{"formula": "Ti substituting for Rh at the Σ5 (310)[001] symmetric tilt grain boundary in RhAl with the CsCl structure", "case": "substitutional at a Rh site 2.1 Å from the GB plane, one solute per 0.84 nm²", "xc": "r2SCAN", "remark": "not checked against measurements", "ΔE_seg from a substitutional site in bulk RhAl (negative = attractive) [eV]": -0.52}
{"formula": "gas-phase DEA reaction Si(SiH3)Cl3 + e⁻ → Si(SiH3)Cl2 + Cl⁻", "xc": "CCSD(T)//ωB97X-D3(BJ)", "remark": "not checked against measurements", "thermochemical reaction threshold ΔE(0 K) [eV]": 1.08}
{"formula": "deprotonation of aqueous [Ir(H2O)6]³⁺ to give [Ir(OH)(H2O)5]²⁺ and H⁺", "xc": "PBE0-D3(BJ)/SMD//B3LYP-D4 with no outer waters and a literature proton hydration energy", "remark": "the same calculation in ωB97M-V/SMD missed its lab check; the method's mean absolute error on like measurements is 4.1 log units", "negative base-10 logarithm of the acid dissociation constant at 25 °C": -1.5}
{"formula": "gas-phase DEA pathway from InCl(OH)2 to the fragment anion OH⁻ and its neutral counterpart InCl(OH)", "xc": "r2SCAN-D4//ωB97X-D3(BJ)", "remark": "not checked against measurements", "thermochemical reaction threshold ΔE(0 K) [eV]": 1.72}